DFT results

tetragonal MnSeTe₄Zn₄ (I4̄); r2SCAN+rVV10; net moment: 0.00 μB/atom
YSc3O6 (Ia-3); HSE06; net moment: 0.00 μB/atom
trigonal S₄Te₂Zr₃ (P3m1); r2SCAN+rVV10; net moment: 0.00 μB/atom
rhombohedral PbS₂Tl₂ (R3̄m); r2SCAN+rVV10; net moment: 0.00 μB/atom
V4W5Mo2 (C2/m); r2SCAN; net moment: 0.00 μB/atom
monoclinic Ba₂O₆SrTe (C2/m); HSE06; net moment: 0.00 μB/atom
triclinic Bi₈Br₄S₁₆Sb₃W (P1̄); r2SCAN+rVV10; net moment: 0.00 μB/atom
triclinic Rb₂SeTe₂Ti (P1̄); r2SCAN+rVV10; net moment: 0.00 μB/atom
cubic InMg₃Pt₂ (Fd3̄m); r2SCAN; net moment: 0.00 μB/atom
triclinic Li₄Mn₃Ni₃O₁₂ (P1̄); r2SCAN+U (remark: the magnetic order is undecided); net moment: 0.41 μB/atom
monoclinic Nb₂PtS₇ (C2/m); r2SCAN+D4; net moment: 0.00 μB/atom
cubic N₃OTi₄ (Pm3̄m); r2SCAN; net moment: 0.00 μB/atom